Computed values

formula; symmetry; case; theory; surface energy referenced to the bulk and molecular H2 [J m-2]
Sn2SiGe3 (010); Cm; hydrogen-terminated film, 4.3 Å thick; DFT (PBE); 0.321